β-Si3N4 (P63/m), C_N–Mg_Si, charge 0, spin 1/2, on the N site with 3 Si at a mean 1.73 Å, about C1 symmetry, nucleus: Si with 3 N at 1.71 to 1.73 Å and 1 C at 1.91 Å, 1.91 Å from the atom with the most spin, the lower in isotropic coupling's size of 2 such by hybrid DFT (HSE06) → N↑ − N↓ in the atom's Voronoi cell 0.006 electrons, PAW-sphere s spin population of the atom -0.002 electrons, PAW-sphere p spin population of the atom -0.002 electrons, Nd↑ − Nd↓ in the atom's PAW sphere 0.005 electrons
α-Al2O3 (R-3c), C on Al's site next to F on O's site, charge +3, spin 1/2, about C1 symmetry, nucleus: F with 2 Al at 1.86 to 1.87 Å, part of the defect, 2.78 Å from the atom with the most spin by hybrid DFT (HSE06) → N↑ − N↓ in the atom's Voronoi cell -0.001 electrons
InP, O_P–S_P, charge +1, spin 1/2, about Cs symmetry, nucleus: In with 4 P at 2.55 to 2.58 Å, 4.39 Å from the atom with the most spin, mean of 2 alike by r2SCAN on HSE06 geometries (remark: this charge is never the stable one) → N↑ − N↓ in the atom's Voronoi cell 0.012 electrons
monoclinic HfO2 (P21/c), Sc_Hf–Cu_i, charge -1, spin 1/2, about C1 symmetry, nucleus: Hf with 7 O at 2.09 to 2.30 Å and 1 Cu at 2.58 Å, 2.58 Å from the atom with the most spin by r2SCAN on HSE06 geometries (remark: this charge is never the stable one) → N↑ − N↓ in the atom's Voronoi cell 0.158 electrons
rutile TiO2 (P42/mnm), Pd_Ti center, charge +2, spin 1, about Cs symmetry, nucleus: Pd with 6 O at 1.94 to 1.97 Å, part of the defect, 1.94 Å from the atom with the most spin by PBEsol on HSE06 geometries (remark: a lower, rearranged state exists) → N↑ − N↓ in the atom's Voronoi cell 0.256 electrons
monoclinic ZrO2 (P21/c), Cl_O–Nb_Zr, charge -1, spin 1/2, on the O site with 3 Zr at a mean 2.09 Å, about C1 symmetry, nucleus: Zr with 7 O at 2.06 to 2.30 Å, 3.4 Å from the atom with the most spin by DD-PBE0 on HSE06 geometries → N↑ − N↓ in the atom's Voronoi cell 0.002 electrons
4H-SiC (P63mc), Ga on Si's site next to a vacancy of C, 4H polytype, charge 0, spin 1/2, on the hexagonal site of Si and the quasi-cubic site of C, about Cs symmetry, nucleus: Si with 3 C at 1.87 to 1.89 Å, with the most spin by hybrid DFT (HSE06) → N↑ − N↓ in the atom's Voronoi cell 0.384 electrons, PAW-sphere s spin population of the atom 0.045 electrons, PAW-sphere p spin population of the atom 0.142 electrons, Nd↑ − Nd↓ in the atom's PAW sphere 0.004 electrons
low quartz (SiO2), Al_Si–Sn_Si, charge 0, spin 1/2, about C1 symmetry, nucleus: Si with 4 O at 1.59 to 1.62 Å, 3.34 Å from the atom with the most spin by r2SCAN on HSE06 geometries (remark: HSE06, which gave the structure, may spread the hole too far) → N↑ − N↓ in the atom's Voronoi cell -0.001 electrons
bixbyite In2O3 (Ia-3), Be_In center, charge +1, spin 1, on the In site with 6 O at a mean 2.19 Å, about C1 symmetry, nucleus: In with 6 O at 2.14 to 2.32 Å, 2.14 Å from the atom with the most spin by hybrid DFT (HSE06) (remark: a lower, rearranged state exists) → N↑ − N↓ in the atom's Voronoi cell -0.009 electrons, PAW-sphere s spin population of the atom -0.005 electrons, PAW-sphere p spin population of the atom -0.008 electrons, Nd↑ − Nd↓ in the atom's PAW sphere -0.001 electrons
GaAs, B_Ga–Ga_As, charge +1, spin 1/2, about Cs symmetry, nucleus: Ga with 3 As at 2.44 to 2.47 Å and 1 Ga at 2.57 Å, 2.57 Å from the atom with the most spin, mean of 2 alike by PBEsol on HSE06 geometries (remark: probably depends on the cell's size) → N↑ − N↓ in the atom's Voronoi cell 0.106 electrons
GaP, N_P–V_Ga, charge -2, spin 1/2, about C1 symmetry, nucleus: P with 3 Ga at 2.34 to 2.37 Å, with the most spin by hybrid DFT (HSE06) → N↑ − N↓ in the atom's Voronoi cell 0.411 electrons, PAW-sphere s spin population of the atom 0.030 electrons, PAW-sphere p spin population of the atom 0.218 electrons, Nd↑ − Nd↓ in the atom's PAW sphere -0.001 electrons
tetragonal HfSiO4 (I41/amd), F_O–H_i, charge -1, spin 1/2, about C1 symmetry, nucleus: Hf with 7 O at 2.16 to 2.34 Å and 1 F at 2.26 Å, with the most spin by PBEsol on HSE06 geometries (remark: this charge is never the stable one) → N↑ − N↓ in the atom's Voronoi cell 0.423 electrons
Si, Ge_Si–S_Si, charge +1, spin 1/2, about C3v symmetry, nucleus: Si with 4 Si at 2.35 to 2.36 Å, 7.97 Å from the atom with the most spin, mean of 3 alike by DD-PBE0 on HSE06 geometries → N↑ − N↓ in the atom's Voronoi cell 0.008 electrons
sinoite (Si2N2O), C_N–O_N, charge +1, spin 1/2, about C1 symmetry, nucleus: Si with 1 O at 1.62 Å, 2 N at 1.71 to 1.73 Å and 1 C at 1.82 Å, 1.82 Å from the atom with the most spin by hybrid DFT (HSE06) → N↑ − N↓ in the atom's Voronoi cell 0.013 electrons, PAW-sphere s spin population of the atom -0.004 electrons, PAW-sphere p spin population of the atom -0.006 electrons, Nd↑ − Nd↓ in the atom's PAW sphere 0.008 electrons
cassiterite (SnO2), Ta_Sn–Zn_Sn, charge +1, spin 1, about C1 symmetry, nucleus: Ta with 6 O at 1.86 to 2.09 Å, part of the defect, 4.9 Å from the atom with the most spin by hybrid DFT (HSE06) → N↑ − N↓ in the atom's Voronoi cell -0.002 electrons, PAW-sphere s spin population of the atom -0.001 electrons, Nd↑ − Nd↓ in the atom's PAW sphere -0.002 electrons
Ge, Ru_Ge center, at the measured lattice, charge -1, spin 1/2, about C3v symmetry, nucleus: Ge with 4 Ge at 2.45 Å, 6.23 Å from the atom with the most spin, mean of 3 alike by DD-PBE0 on HSE06 geometries (remark: sensitive to the k-mesh) → N↑ − N↓ in the atom's Voronoi cell 0.022 electrons
ordered Hf0.5Zr0.5O2 (Pc), La_Hf–H_i, polar orthorhombic phase, Hf and Zr in alternate (001) planes, charge -1, spin 1/2, about C1 symmetry, nucleus: Zr with 7 O at 2.07 to 2.30 Å, with the most spin by PBEsol on HSE06 geometries (remark: this charge is never the stable one) → N↑ − N↓ in the atom's Voronoi cell 0.258 electrons
cubic Y2O3, Cu_Y center, charge 0, spin 1, on the Y site with 6 O at a mean 2.28 Å, about S6 symmetry, nucleus: Cu with 6 O at 2.13 Å, part of the defect and with the most spin by hybrid DFT (HSE06) → N↑ − N↓ in the atom's Voronoi cell 0.980 electrons, PAW-sphere s spin population of the atom -0.009 electrons, PAW-sphere p spin population of the atom -0.012 electrons, Nd↑ − Nd↓ in the atom's PAW sphere 1.026 electrons
cubic diamond (C), B_C–N_C, charge -1, spin 1/2, about Cs symmetry, nucleus: C with 4 C at 1.48 to 1.55 Å, 1.48 Å from the atom with the most spin by r2SCAN on HSE06 geometries → N↑ − N↓ in the atom's Voronoi cell -0.005 electrons
MgO, Ag_Mg center, charge 0, spin 1/2, about D4h symmetry, nucleus: Ag with 6 O at 2.14 to 2.26 Å, part of the defect and with the most spin by hybrid DFT (HSE06) → N↑ − N↓ in the atom's Voronoi cell 0.505 electrons, PAW-sphere s spin population of the atom -0.004 electrons, PAW-sphere p spin population of the atom -0.005 electrons, Nd↑ − Nd↓ in the atom's PAW sphere 0.526 electrons
GaN, Rh_Ga center, charge -1, spin 3/2, about C3v symmetry, nucleus: Ga with 4 N at 1.93 to 1.95 Å, 6.38 Å from the atom with the most spin, mean of 6 alike by PBEsol on HSE06 geometries → N↑ − N↓ in the atom's Voronoi cell 0.002 electrons
A-type La2O3, Cr_La center, charge -2, spin 5/2, about C1 symmetry, nucleus: Cr with 2 O at 2.03 Å, part of the defect and with the most spin by DD-PBE0 on HSE06 geometries (remark: this charge is never the stable one; the ground state is unsure) → N↑ − N↓ in the atom's Voronoi cell 4.426 electrons